{"compound": "AuK5P2", "space_group": "#166", "method": "DFT (PBEsol)", "calculated E_gap [eV]": 1.09}
{"compound": "Si2CGe", "space_group": "#42", "system": "(110) face, 8.1 Å thick", "method": "TASK", "valence band maximum below the vacuum level [eV]": 4.59}